Simulation summary

When a (100)-oriented cubic F6 O6 Sb4 Zn3 surface (space group I-43m) (terminated by half a plane of O2F2, with 2 Sb beneath, from the bulk band edges) is calculated with HSE06, the ionisation energy is 7.99 eV. We ran r²SCAN on a (011)-oriented monoclinic Y4Al2O9 surface (O-terminated, with O and Al beneath, from the bulk band edges) and found that its ionisation energy is 6.52 eV. When the (001) surface of LiSr3IrO6 (space group C2/c) (ending in O over LiSr, from the bulk band edges) is calculated with r²SCAN, the ionisation energy is 3.68 eV. We ran r²SCAN on a (100)-oriented orthorhombic Ca1 Lu2 O4 surface (space group Pnma) (Ca-terminated, with O beneath, from the bulk band edges) and found that its ionisation energy is 4.43 eV. We ran r2SCAN+rVV10 on the (110) surface of Mg3CdSe4 (space group P-43m) (ending in MgCdSe2 over Mg2Se2, from the bulk band edges) and found that its ionisation energy is 6.56 eV. When a (100)-oriented cubic double perovskite Ba2YNbO6 surface (O-terminated, with 2 Ba beneath, from the bulk band edges) is calculated with HSE06, the ionisation energy is 4.95 eV. When a (10-10)-oriented rhombohedral Bi1 O3 Sc1 surface (space group R3c) (O-terminated, with BiSc beneath, from the bulk band edges) is calculated with r²SCAN, the ionisation energy is 5.94 eV. When a (2-1-16)-oriented rhombohedral Li8 O6 Pb1 surface (space group R-3) (O-terminated, with Li3O2 beneath, from the bulk band edges) is calculated with HSE06, the ionisation energy is 6.09 eV. When a (010)-oriented orthorhombic Bi2 O1 S2 surface (space group Cmc21) (S-terminated, with Bi beneath, from the bulk band edges) is calculated with HSE06, the ionisation energy is 5.12 eV. We ran HSE06 on a (10-14)-oriented rhombohedral Ca1 Hf1 In2 O6 surface (space group R3) (O-terminated, with 2 O beneath, from the bulk band edges) and found that its ionisation energy is 7.81 eV. When a (001)-oriented monoclinic As3 Sb1 Se6 surface (space group P21/m) (Se-terminated, with As beneath, from the bulk band edges) is calculated with r2SCAN+rVV10, the ionisation energy is 5.15 eV. When the (110) surface of Cs2PdSb2 (space group Cmcm) (ending in Cs over Sb and Cs, from the bulk band edges) is calculated with HSE06, the ionisation energy is 2.78 eV. We ran HSE06 on the (100) surface of Lu2Ge2O7 (space group P41212) (ending in O over O, O and LuGeO, from the bulk band edges) and found that its ionisation energy is 9.65 eV. We ran r²SCAN on the (100) surface of BaSrTi2O6 (space group I4mm) (ending in half a plane of O over BaSrTi2O2, from the bulk band edges) and found that its ionisation energy is 6.22 eV. When a (100)-oriented monoclinic C6H8ClCuN2 surface (space group C2/c) (H2Cl-terminated, with 2 C beneath, from the bulk band edges) is calculated with r2SCAN+rVV10, the ionisation energy is 5.48 eV. When a (001)-oriented monoclinic Cu4 K2 Se9 Y4 surface (space group C2/m) (Se-terminated, with Y, Se and Cu beneath, from the bulk band edges) is calculated with HSE06, the ionisation energy is 5.01 eV. We ran r²SCAN on a (31-1)-oriented monoclinic Li1 Mo1 O4 Rb1 surface (space group Cc) (O-terminated, with O beneath, from the bulk band edges) and found that its ionisation energy is 7.49 eV. We ran r2SCAN+U on a (0001)-oriented trigonal Ba3 Mn1 O9 Sn2 surface (space group P-3m1) (Sn-terminated, with BaO3 beneath, from the bulk band edges) and found that its ionisation energy is 5.74 eV. When a (010)-oriented monoclinic ordered AgTe0.5S1.5 surface (space group Cc) (S-terminated, with Ag beneath, from the bulk band edges) is calculated with r²SCAN, the ionisation energy is 6.07 eV. When a (101)-oriented monoclinic H2 O14 Pd1 S4 surface (space group P21/c) (terminated by O (out of SO3), with H, SO (out of SO3), half a plane of O, half a plane of O, O, half a plane of O, 2 O (out of SO3), S, H, Pd, S, SO2 (out of SO3) and 2 O beneath, from the bulk band edges) is calculated with HSE06, the ionisation energy is 8.49 eV. We ran r²SCAN on a (010)-oriented monoclinic Cu1 Mn1 O8 P2 surface (space group P21/m) (O-terminated, with O, CuMnP2O4 and 2 O beneath, from the bulk band edges) and found that its ionisation energy is 7.63 eV. When a (10-12)-oriented trigonal As2 Co1 O6 surface (space group P-31m) (O-terminated, with As beneath, from the bulk band edges) is calculated with r2SCAN+U, the ionisation energy is 8.03 eV. We ran r²SCAN on the (10-11) surface of catamarcaite (Cu6GeWS8) (terminated by 4 S, with Cu2S2 beneath, from the bulk band edges) and found that its ionisation energy is 5.44 eV. We ran r2SCAN+rVV10 on a (100)-oriented rocksalt PbTe surface (PbTe-terminated, with PbTe beneath, from the bulk band edges) and found that its ionisation energy is 4.82 eV. In the lab, PbTe (Fm-3m) shows an ionisation energy of 5 eV (sum of gap and electron affinity).